MgSn5Se6 (C2/m) by HSE06 => d_min(Se–first shell) 2.777 Å, first-shell Se bond distance (max.) 3.237 Å
Sc4PSeS2 (P2/m) by r2SCAN => d_min(Se–first shell) 2.729 Å, first-shell Se bond distance (max.) 2.741 Å
MgIn2Se2Te2 (C2) by HSE06 => d_min(Se–first shell) 2.605 Å, first-shell Se bond distance (max.) 2.624 Å
BaAg2GeS3Se (P21) by HSE06 => d_min(Se–first shell) 2.353 Å, first-shell Se bond distance (max.) 2.843 Å
InSe (C2/m) by HSE06+D3 => d_min(Se–first shell) 2.663 Å, first-shell Se bond distance (max.) 2.674 Å
Hf2TiSe6 (C2/m) by HSE06+D3 => d_min(Se–first shell) 2.556 Å, first-shell Se bond distance (max.) 2.670 Å
RuSe4 (C2/m) by r2SCAN+rVV10 => d_min(Se–first shell) 2.423 Å, first-shell Se bond distance (max.) 2.551 Å
C8H6Se2 (P21/c) by HSE06+D3 => d_min(Se–first shell) 1.850 Å, first-shell Se bond distance (max.) 1.875 Å
W4S3Se5 (Pm) by r2SCAN+D3(BJ) => d_min(Se–first shell) 2.522 Å, first-shell Se bond distance (max.) 2.532 Å
AuAsSe (P21/m) by r2SCAN => d_min(Se–first shell) 2.607 Å
Fe2TeSeS2 (Pm) by r2SCAN => d_min(Se–first shell) 2.355 Å, first-shell Se bond distance (max.) 2.576 Å